Calculated properties

compound; space group; system; theory; remark; result
diamond cubic Si; -; Co on a lattice site (CoSi), charge 0, spin 1/2, about C3v symmetry, nucleus: Co with 4 Si at 2.31 to 2.33 Å, part of the defect and with the most spin; r²SCAN on HSE06 geometries; "transition-metal guests' couplings missed their lab check; not fully relaxed; may be spin-contaminated; the orbital term is left out, and may be large; in a test radical the isotropic part was over 25% off the all-electron value"; "⁵⁹Co isotropic hyperfine parameter a -28.4 MHz; axial part (A∥ − A_iso)/2 of the ⁵⁹Co hyperfine coupling 73.0 MHz"
gas-phase reaction CH3CH2OH + Si(O)(OSiH3)2 → Si(OH)(OSiH3)2(OCH2CH3); -; "second reactant: a molecular model of a silanone, which is an Si=O; surface modeled: silica"; ωB97M-V//ωB97X-D3(BJ); not checked against measurements; "ΔrH(298 K) -305.1 kJ mol⁻¹; reaction Gibbs energy ΔrG at 100 °C and 1 bar -244.6 kJ mol⁻¹; reaction Gibbs energy ΔrG at 200 °C and 1 bar -227.8 kJ mol⁻¹; reaction Gibbs energy ΔrG at 300 °C and 1 bar -211.0 kJ mol⁻¹; reaction Gibbs energy ΔrG at 400 °C and 1 bar -194.4 kJ mol⁻¹"
CH3F adsorbed on Si-terminated tetragonal WSi2(112); -; -; optB88-vdW//rev-vdW-DF2; the same calculation in rev-vdW-DF2 missed its lab check on binding energies; "harmonic Gibbs free energy of adsorption at 10 Pa and 200 °C 0.70 eV; harmonic Gibbs free energy of adsorption at 10 Pa and 300 °C 0.89 eV; harmonic Gibbs free energy of adsorption at 10 Pa and 400 °C 1.07 eV"
clean (0001) facet of Ru; -; butanethiol adsorbed, 1.01 nm² cell; RPBE//r²SCAN+rVV10; not checked against measurements; energy of molecular adsorption, with negative values meaning bound -0.41 eV
HfSiO4; I41/amd; interstitial C, in the lowest form on its migration path; PBEsol; "a rival form or path lies close; not checked against measurements"; "lowest eigenvalue of the elastic dipole tensor in charge state -2, with the Fermi level at the VBM (positive for lattice expansion) 9.5 eV; intermediate principal value of the elastic dipole tensor (positive = expansive) for charge state -2, Fermi level at the VBM 13.6 eV; most positive principal value of the elastic dipole tensor for charge state -2, Fermi level pinned at the VBM (positive for an expansive defect) 20.8 eV"
gas-phase abstraction from AlH(CH3)2 by atomic chlorine to form AlH(CH2)(CH3) and HCl; -; -; r²SCAN-D4//ωB97X-D3(BJ); "the same calculation in ωB97M-V missed its lab check on activation energies; the saddle lies below the separated products"; enthalpy of activation at 298 K (doublet pathway, from separated reactants) -65.6 kJ mol⁻¹
(101) surface of α-cristobalite SiO2 with a single-silanol density of 4.9 nm⁻²; -; "O atom (in C9H17HfN2O3; bonded to O and C; accepting an H bond from O) of the adsorbed product of the step O-Hf(C5H5)(NMe2)2* + O3 → O-Hf(C5H5)(NMe2)(NMeCH2-OOOH)* (earlier: HfCp(NMe2)3 binds at O-H and loses NMe2 as HNMe2), coverage 0.61 per nm²"; r²SCAN+rVV10; the product may have lower forms; "O–O bond length 1.43 Å; interatomic distance between bonded O and C atoms 1.47 Å; r(H···A) as hydrogen-bond acceptor from O–H 1.87 Å; vertical position with respect to the top non-H surface atom prior to adsorption 1.6 Å"
amorphous InGaZnO4 of low density (5.24 g/cm³); -; "In atom (with a share of the trapped electrons; neighbours O at 2.05, 2.16 and 2.30 Å; nearest metal In at 2.76 Å; 2.13 Å from the defect) at an O vacancy (charge 0; the missing O was bonded to 2 In and 2 Zn; nearest metals In at 2.1 Å, In at 2.1 Å, Zn at 2.5 Å, Zn at 2.6 Å and Ga at 3.7 Å)"; HSE06 on r²SCAN geometries; "such values missed their lab check, which had only other elements; a learned potential made the glass; includes a lasting rearrangement of the glass"; "¹¹⁵In C_Q -389 MHz; quadrupolar asymmetry 0.62"